First-principles data

At the HISS+SOC level, hexagonal La-Zr compound LaZr$_{3}$ in P$\bar{6}$m2, #187 shows a volume of 26 Å³/atom.
At the PET-OMAD-S+D3(BJ) (machine-learned potential) level, W4S3Se5 in P3m1 (+1.2% biaxial strain in the (0001) plane) (remark: without LO-TO splitting) shows a top optical phonon of 413 cm-1.
According to GGA-PBEsol, tetragonal barium chromium sulfide Ba$_{3}$Cr$_{2}$S$_{6}$ in I4/mmm, #139 has an energy of formation of -1.5 eV/atom.
At the GGA-PBEsol level, YCuSnS3 in P21/m, #11 shows a volume of 21 Å³/atom.
According to r²SCAN+D3(BJ)-ATM, orthorhombic ordered GaAs$_{0.8}$Sb$_{0.2}$ in Imm2, #44 has an energy of formation of -0.4 eV/atom.
At the HSE level, triclinic InScTeS$_{5}$ in P1, #1 (remark: without LO-TO splitting) shows a top optical phonon of 391 cm-1.
According to PBEsol+SOC, rhombohedral rubidium osmium fluoride RbOsF$_{6}$ in R$\bar{3}$m, #166 (on the lattice of CsOsF6) has a net moment of 0.4 μB/atom.
According to optB88-vdW, orthorhombic Mg-Sc-Ta compound MgSc$_{2}$Ta in Cmmm, #65 has a density of states within about 0.2 eV of the Fermi level of 1.151 states/eV per atom and a mean Fermi velocity of 2.408 10⁵ m/s.
At the MACE-MPA-0 (machine-learned potential) level, cubic barium disilicide (-1% biaxial strain in the (111) plane) shows an energy relative to the unstrained cell of 1.802 meV/atom and a mean in-plane stress, positive in tension of -1.157 GPa.
At the MACE-MPA-0 (machine-learned potential) level, monoclinic La$_{6}$As$_{2}$PSb$_{3}$ in C2/m, #12 shows a volume of 32 Å³/atom.
According to DFT-LDA, trigonal scandium zinc germanide Sc$_{3}$Zn$_{2}$Ge in P$\bar{3}$m1, #164 has a volume of 17 Å³/atom.
According to r²SCAN, NbPt in Pmma has an energy of formation of -0.7 eV/atom.
According to mBEEF, cubic iron tantalum fluoride FeTaF$_{6}$ in Fm$\bar{3}$m, #225 (remark: doubtful: it includes the strain energy of another functional's geometry) has an energy of formation of -2.8 eV/atom.
At the PET-OMAD-S (machine-learned potential) level, orthorhombic Y-Ir-In compound Y$_{2}$Ir$_{2}$In in Immm, #71 (+1.5% biaxial strain in the (100) plane) (remark: without LO-TO splitting) shows a top optical phonon of 190 cm-1.
According to HSE, monoclinic La-Ir-Ag compound La$_{2}$IrAg in P2$_{1}$/m, #11 has an energy of formation of -0.6 eV/atom.
At the RPA@r²SCAN level, GaBAl4N6 in Cm shows an energy of mixing from GaAl2N3 and BAl2N3 in the Imm2 structure of 28.96 meV/atom.